Computed values

Q: What does r2SCAN+rVV10//rev-vdW-DF2 give for the reaction Cu(acac)2* → Cu(acac)* + acac* on Al-terminated θ-CuAl2(001) precovered with 1.6 CH3CH(CH2)CH3 per nm² (1.83 nm² cell, acac: acetylacetonate) (remark: the same calculation in rev-vdW-DF2 missed its lab check on clean surfaces' barriers; the surface itself rearranges; counts from the reactant's rearranged layer; no saddle, as the path falls straight to the products)?
A: The energy of the highest point on the proposed path relative to the gas-phase reactant is -4.48 eV.

Q: What does rev-vdW-DF2 give for the dissociation of adsorbed RuO$_4$ into adsorbed RuO$_3$ and O on H-precovered Ru(0001) (7.9 H atoms per nm²) (surface cell area 1.02 nm²) (remark: this method missed its lab check on clean surfaces' barriers; no saddle, as the path falls straight to the products; the top lies below the separated reactants or products)?
A: The energy of the highest point on the proposed path relative to the gas-phase reactant is -4.38 eV.

Task: estimate the optB88-vdW//rev-vdW-DF2 result for the surface reaction Zn(C$_2$H$_5$)$_2$_ads → Zn(C$_2$H$_5$)_ads + C$_2$H$_5$_ads on Mo(110) with a F precoverage of 10.7 × 10¹⁴ atoms/cm² (surface cell area 1.12 nm²) (remark: the same calculation in rev-vdW-DF2 missed its lab check on clean surfaces' barriers; the layer has a lower arrangement that the search missed; the layer rearranges into a higher form than its reference, and a lower one may exist; no saddle, as the path falls straight to the products).
Answer: energy of the highest point on the proposed path relative to the gas-phase reactant -1.37 eV

Q: What does r2SCAN+rVV10//rev-vdW-DF2 give for W(110): H$_2$O$_2$* → 2 OH* (remark: the same calculation in rev-vdW-DF2 missed its lab check; no saddle, as the path falls straight to the products; a reactant or product has no intact minimum)?
A: The energy of the highest point on the proposed path relative to the gas-phase reactant is -2.69 eV.

Q: What does rev-vdW-DF2 give for the reaction AlH2(Me-amd)* → AlH(Me-amd)* + H* on Rh(111) (Me-amd: N,N'-dimethylacetamidinate) (remark: this method missed its lab check; the path may not begin at the reactant's pose; no saddle was found on the path)?
A: The energy of the highest point on the proposed path relative to the gas-phase reactant is -3.65 eV.

Q: What does r2SCAN+rVV10//rev-vdW-DF2 give for the splitting of surface-bound SiBr$_3$Cl into surface-bound SiBr$_2$Cl and one bromine adatom on the silicon/titanium-terminated (131) face of C54 TiSi$_2$ (a-axis shortest, c-axis longest) (remark: the same calculation in rev-vdW-DF2 missed its lab check; it probably has a faster way to split; no saddle, as the path falls straight to the products; a reactant or product has no intact minimum)?
A: The energy of the highest point on the proposed path relative to the gas-phase reactant is -0.98 eV.

Q: What does RPBE//rev-vdW-DF2 give for the reaction Mo(C6H6)2* → Mo(cyclo[CCHCHCHCHCH])(C6H6)* + H* on Si-terminated tetragonal MoSi2(112) (remark: the barrier may be too low, as DFT didn't follow the whole path; no saddle, as the path falls straight to the products)?
A: The energy of the highest point on the proposed path relative to the gas-phase reactant is 0.57 eV.

Task: estimate the rev-vdW-DF2 result for the reaction Al(CH3CH(CH2)CH3)2(CH2CHCH2)* → Al(CH3CH(CH2)CH3)2* + CH2CHCH2* on Al/Rh-terminated RhAl(110) (remark: this method missed its lab check; the barrier may be far too high, as the path may not begin at the reactant's lowest pose; the path may not begin at the reactant's pose; no saddle was found on the path).
Answer: energy of the highest point on the proposed path relative to the gas-phase reactant -2.29 eV

Task: estimate the r2SCAN+rVV10//rev-vdW-DF2 result for the decomposition of chemisorbed or physisorbed Al(C$_2$H$_5$)$_2$I to surface-bound Al(C$_2$H$_5$)$_2$ and I on Al/Sc-terminated Al$_3$Sc(111) (remark: the same calculation in rev-vdW-DF2 missed its lab check; no saddle, as the path falls straight to the products).
Answer: energy of the highest point on the proposed path relative to the gas-phase reactant -2.00 eV

Q: What does rev-vdW-DF2 give for the surface reaction Al(C$_2$H$_5$)$_3$(a) → Al(C$_2$H$_5$)$_2$(a) + C$_2$H$_5$(a) on Al-terminated RuAl(100) with Ru preadsorbed at 22.3 atoms nm⁻² (surface cell area 1.07 nm²) (remark: this method missed its lab check on clean surfaces' barriers; the program warned about an electronic state; the layer is metastable; no saddle, as the path falls straight to the products; a reactant or product has no intact minimum; further bonds break past the saddle)?
A: The energy of the highest point on the proposed path relative to the gas-phase reactant is -4.32 eV.

Task: estimate the optB88-vdW//rev-vdW-DF2 result for the reaction AlCpI2* → AlCpI* + I* on Al/Co-terminated CoAl(110) (remark: the same calculation in rev-vdW-DF2 missed its lab check; close to its periodic image, so may depend on the cell's size; the barrier may be far too high, as the path may not begin at the reactant's lowest pose; no saddle was found on the path).
Answer: energy of the highest point on the proposed path relative to the gas-phase reactant -3.44 eV

Task: estimate the r2SCAN+rVV10//rev-vdW-DF2 result for the reaction O2* → 2 O* on Mo/N-terminated β-Mo2N(001) (remark: the same calculation in rev-vdW-DF2 missed its lab check; it probably has a faster way to split; no saddle, as the path falls straight to the products; a reactant or product has no intact minimum).
Answer: energy of the highest point on the proposed path relative to the gas-phase reactant -3.03 eV

Task: estimate the rev-vdW-DF2 result for the decomposition of chemisorbed or physisorbed AlH(CH$_3$)Cl to surface-bound Al(CH$_3$)Cl and H on Al/Ir-terminated IrAl(110) (remark: this method missed its lab check; no saddle was found on the path).
Answer: energy of the highest point on the proposed path relative to the gas-phase reactant -2.85 eV

Task: estimate the RPBE//rev-vdW-DF2 result for the reaction Ir(MeCp)(cod)* → Ir(cyclo[CCH2CH2CHCHCH2CH2CH])(MeCp)* + H* on Ir(111) (cod: 1,5-cyclooctadiene) (remark: no saddle was found on the path).
Answer: energy of the highest point on the proposed path relative to the gas-phase reactant 2.01 eV

Task: estimate the rev-vdW-DF2 result for the reaction HCl* → Cl* + H* on N-terminated ε-TaN(10-11) (remark: this method missed its lab check; no saddle, as the path falls straight to the products; a reactant or product has no intact minimum).
Answer: energy of the highest point on the proposed path relative to the gas-phase reactant -0.92 eV

Q: What does optB88-vdW//rev-vdW-DF2 give for the reaction I2* → 2 I* on Al/Ni-terminated NiAl(110) (remark: the same calculation in rev-vdW-DF2 missed its lab check; no saddle, as the path falls straight to the products; a reactant or product has no intact minimum)?
A: The energy of the highest point on the proposed path relative to the gas-phase reactant is -2.47 eV.

Q: What does RPBE//rev-vdW-DF2 give for the reaction Al(CH3CH(CH2)CH3)2(Cp)* → Al(CH3CH(CH2)CH3)2* + (Cp)* on Al-terminated γ-TiAl(110) (remark: no saddle was found on the path; the top lies below the separated reactants or products)?
A: The energy of the highest point on the proposed path relative to the gas-phase reactant is 0.82 eV.